Simulation summary

formula & space group & case & method & result & experiment \\
\hline
InGaP$_{2}$ & P3m1, no. 156 & (11-20) surface plane, 6.1 Å film & HSE06 & calculated E$_{g}$^dir 2.133 eV & bulk Ga0.5In0.5P (alloy, F-43m): band gap 1.9 eV (298 K, direct, disordered, lattice-matched to GaAs, spectroscopic ellipsometry) \\
WSiC$_{2}$ & P3m1, no. 156 & - & LDA & N(E) within ~0.4 eV of E$_{F}$ 0.353 states/eV per atom & - \\
CaMgS$_{2}$ & R-3m, no. 166 & (10-10) surface plane, 4.5 Å film & LDA & conduction band minimum below the vacuum level 2.73 eV & - \\
CoNiSi & F-43m, no. 216 & - & PBEsol & maximum site-projected spin moment 1.214 Bohr magnetons & - \\